r2SCAN+U run on Ba3Ce2O6 in C2/m finished: barium 5p occupation number per atom = 5.8, barycentre of the filled part of the Ba 5p band referenced to the valence band edge E_v = -14.09 eV, cerium 5d occupation number per atom = 1.5, barycentre of the filled part of the Ce 5d band referenced to the valence band edge E_v = -4.61 eV, cerium 4f occupation number per atom = 1.1, barycentre of the filled part of the Ce 4f band referenced to the valence band edge E_v = -1.01 eV
r²SCAN run on Rh5Co in No. 123 finished: highest spin moment in any atom-centred sphere = 2.21 μB
r2SCAN+rVV10 run on Sr3Cs4Br10 in No. 139 finished: K/G = 2.26, longitudinal sound velocity = 2.76 km s⁻¹, v_t = 1.45 km s⁻¹, v_m = 1.62 km s⁻¹, Debye temperature θ_D = 139 K, minimum lattice contribution to the thermal conductivity = 0.26 W m⁻¹ K⁻¹
r²SCAN run on AuSr2N in No. 63 (remark: metallic, and in good metals electrons carry most of the heat) finished: K/G = 2.08, longitudinal sound velocity = 3.53 km s⁻¹, v_t = 1.91 km s⁻¹, v_m = 2.13 km s⁻¹, Debye temperature θ_D = 222 K, minimum lattice contribution to the thermal conductivity = 0.50 W m⁻¹ K⁻¹
HSE run on RaHfTeO6 in P-31c finished: calculated min. direct gap = 4.44 eV, calculated E_gap with SO coupling = 4.37 eV, calculated smallest direct gap including spin–orbit coupling (SOC) = 4.37 eV
r²SCAN run on HP-SnPtLa (remark: metallic, and in good metals electrons carry most of the heat) finished: electronic heat conductivity λ_e at 300 K by the Wiedemann–Franz–Lorenz law = 13 W m⁻¹ K⁻¹, K/G = 2.15, longitudinal sound velocity = 3.95 km s⁻¹, v_t = 2.12 km s⁻¹, v_m = 2.36 km s⁻¹, Debye temperature θ_D = 244 K, minimum lattice contribution to the thermal conductivity = 0.55 W m⁻¹ K⁻¹
r2SCAN+rVV10 run on BiGdO2I2 in No. 99 finished: Gd-site μ_spin magnitude (incl. SOC) = 6.83 μB
r²SCAN run on Al4PtRhSr2 in No. 38 finished: plasma energy ħω_p = 4.01 eV, rms Fermi velocity ⟨v_F²⟩^(1/2) = 5.57 ×10⁵ m/s, ρ·λ = 18.1 ×10⁻¹⁶ Ω m², minimum plasma frequency = 3.01 eV, largest intraband plasma frequency = 4.73 eV, figure of merit ρλ along the optimal transport axis = 13.6 ×10⁻¹⁶ Ω m²
r2SCAN+rVV10 run on Ba5PtSb2 in Pnma finished: total spin magnetic moment with spin-orbit coupling = 0.26 μB per formula unit
r²SCAN run on ZrSc2YAs4 in No. 10 finished: B_0 = 97 GPa
r²SCAN run on Cr2AlTlO8 in No. 12 finished: m_h* (⊥ ab plane) = 1.5 m₀, hole effective mass along b = 2.8 m₀, hole effective mass along a = 7.3 m₀
r²SCAN run on AuGeS in No. 31 finished: average QTAIM charge of Au = -0.17 e, average QTAIM charge of Ge = 0.82 e, average QTAIM charge of S = -0.65 e
r²SCAN run on BiInO4 in P2/c finished: hydrostatic pressure coefficient of the energy gap = 41.5 meV/GPa, calculated band gap volume deformation potential = -6.02 eV, calculated change in the smallest direct energy gap per unit volumetric strain = -5.90 eV, bulk modulus = 145 GPa
r²SCAN run on AuNiY2 in No. 11 finished: average QTAIM charge of Y = 1.61 e, average QTAIM charge of Ni = -1.37 e, average QTAIM charge of Au = -1.86 e
HSE run on Ga3LiFr2F12 in No. 166 finished: calculated min. direct gap = 8.00 eV, calculated E_gap with SO coupling = 7.72 eV, calculated smallest direct gap including spin–orbit coupling (SOC) = 7.72 eV
r²SCAN run on Ti2InB2 in Cmmm finished: absorptive part of the interband relative permittivity at 0.5 eV = 24, absorptive part of the interband relative permittivity at 0.75 eV = 26, absorptive part of the interband relative permittivity at 1 eV = 28, absorptive part of the interband relative permittivity at 1.25 eV = 26, absorptive part of the interband relative permittivity at 1.5 eV = 22, absorptive part of the interband relative permittivity at 2 eV = 18